First-principles data

At the DFT (r2SCAN) level, Al₁₄AuPt₃Ti₂ (I4mm) (temperature: 1000, phases: crystal) shows a volume of the crystal at 1000 K, by ab initio dynamics of 17.29 Å³ per atom.